First-principles data

When LaPt2Al (space group P63/mmc) is calculated with DFT-r2SCAN, the volume per atom is 20.8 A^3/atom.

When SrCa2MgPd (space group P4/mmm) is calculated with DFT-r2SCAN, the imaginary part of the interband dielectric function at 0.5 eV is 47, the imaginary part of the interband dielectric function at 0.75 eV is 40, the imaginary part of the interband dielectric function at 1 eV is 24, the imaginary part of the interband dielectric function at 1.25 eV is 18, the imaginary part of the interband dielectric function at 1.5 eV is 13 and the imaginary part of the interband dielectric function at 2 eV is 7.4.